DFT results

At the SevenNet-l3i5 (machine-learned potential) level, a neutral O vacancy (V_O) (site 3 of 3) in Ti3NbO8 (Cmmm) (supercell size: 24 atoms, reference: pure elements) shows an E_f of 4.99 eV.

At the CHGNet 0.3.0 (machine-learned potential) level, a (110) slab of AlRu2Nb (P4/mmm) (thickness t = 8.7 Å) shows a specific surface energy of 1.20 J m-2.

According to GGA-PBE, a (101) slab of CuO (copper(II) oxide) (P42/mmc) (thickness t = 7.7 Å) has an electron work function of 5.39 eV. When CuO (C2/c) is measured, the work function is 5.34 eV (photoelectric threshold of semiconductor, surface possibly not fully clean).

At the GGA-PBE level, GaAl2Sc3N6 (C2/m) shows a speed of sound (longitudinal, polycrystalline) of 9.097 km/s, an isotropic aggregate VS of 5.255 km/s and a Debye temperature (elastic) of 800.3 K.

According to GGA-PBEsol, a (100) slab of C38-type manganese aluminum germanide (thickness t = 3.8 Å) has a specific surface energy of 1.62 J m-2.

According to GFN1-xTB (tight binding), Mo2Nb2Se5S (Pm) has a density of states within about 0.4 eV of the Fermi energy of 0.576 states/eV per atom, an arithmetic mean of the Voigt and Reuss shear moduli of 39.64 GPa, an E_VRH of 98.84 GPa, a largest normal-mode wavenumber at the simulation cell's Brillouin-zone center of 272.5 cm-1, a ΔH_mix relative to NbMoSe3 (P21/m) and NbMoS3 (P21/m) of -2.164 meV/atom and a Hill-averaged Poisson ratio of 0.247.

According to GGA-PBEsol, SnHfZn4O8 (F-43m) (remark: doubtful) has a hole eff. mass (directional harmonic avg.) of 1.812 m₀.

According to SevenNet-0 (machine-learned potential), Ga3CuCo (P3m1) has an elastic stiffness c44 of 21.21 GPa, a Hill-averaged Poisson ratio of 0.388, a speed of sound (longitudinal, polycrystalline) of 4.362 km/s, an isotropic aggregate VS of 1.864 km/s and a Debye temperature (elastic) of 257.4 K.

At the r2SCAN meta-GGA level, a neutral C vacancy (V_C) in Hf4CN3 (Cmmm) (calculated in a cell of 32 atoms) shows a mean outward relaxation of the nearest neighbours around the defect of 0.044 Å and a max. displacement of host atoms of 0.051 Å.

At the r2SCAN meta-GGA level, a (100) slab of B19 IrW (thickness t = 11.1 Å) shows a specific surface energy of 2.83 J m-2.

At the r2SCAN meta-GGA level, a neutral C vacancy (V_C) in HfTiCN (R3m) (supercell size: 64 atoms, reference: pure elements) (remark: doubtful) shows an E_f of 2.04 eV.

According to r²SCAN+D3(BJ), a neutral W vacancy (V_W) in ordered W0.5Mo0.5S2 (Pmma) (calculated in a cell of 24 atoms) has a mean outward relaxation of the nearest neighbours around the defect of 0.004 Å and a max. displacement of host atoms of 0.065 Å.

At the LAK level, a two-dimensional crystal of ordered W0.5Mo0.5O3 (Pm) (2 ML) (remark: doubtful) shows an electron affinity (EA) of 6.96 eV.

At the r²SCAN+D3(BJ) level, a two-dimensional crystal of BiSbSeTe2 (R3m) (2 ML) (remark: doubtful) shows an IP of 4.95 eV.

At the optB88-vdW level, a (110) slab of Ru2NbTi (Fm-3m) (thickness t = 8.7 Å) (remark: doubtful: it includes the strain energy of another functional's geometry) shows a specific surface energy of 2.30 J m-2.

At the SevenNet-0 (machine-learned potential) level, As substituting for Sn in Y2Al3SnSi (Cm) (1 in 4) shows a substitution energy E_sub of -0.95 eV.